| Crystal | System | Functional | Remark | Adsorption energy of the reactant before it reacts (negative values mean binding) [eV] | ΔE_rxn from the separated reactants to the separated products [eV] | Reaction energy from separated reactants to separated products, best site found [eV] | Reaction energy excluding product desorption (separated reactants to adsorbed products) [eV] |
|---|---|---|---|---|---|---|---|
| hydroxylated α-cristobalite SiO2(101) with 4.9 single silanols per nm² | reaction O-Co(C5H5)* + NH3 → O-Co(NH2)* + CpH (co-reactant's ligand exchange; following O-H* + CoCp2 → O-Co(C5H5)* + CpH; the grafted Co is bonded to one O and one OH of the surface), A = 1.63 nm² per surface cell | ωB97M-V//r²SCAN+rVV10 | not checked against measurements; its electronic state is in doubt; the reference surface isn't in its lowest form | -1.27 | 0.95 | 0.49 | 0.47 |